HfCuZn (space group P6̄m2, No. 187) | HSE06 | density of states within about 0.4 eV of the Fermi energy: 0.614 states/eV per atom
Bi₂S₂Se (space group Immm, No. 71) | r2SCAN | ΔEf: -0.37 eV/atom
KTlCdSnTe4 (space group I222), (001) surface, 12.7 Å film | optB88-vdW | CBM depth below vacuum: 4.29 eV
Zr₃TiS₈ (space group R3̄m, No. 166), isolated sheet, 3-layer stack | r2SCAN+D3(BJ) | CBM depth below vacuum: 5.72 eV